{"formula": "a-InGaO (In:Ga = 1:5)", "case": "Ga atom (bonded to 4 O; 3.15 Å from the defect) at an O vacancy holding two H (charge +2; as one H on metal and a hydroxyl; the missing O was bonded to 3 Ga; nearest metals Ga at 1.8 Å, Ga at 2.1 Å, Ga at 2.1 Å, Ga at 3.1 Å and Ga at 3.6 Å)", "xc": "DFT-r2SCAN", "remark": "such values missed their lab check; a learned potential made the glass", "⁷¹Ga C_Q [MHz]": -17.7, "electric-field-gradient (EFG) asymmetry η": 0.14}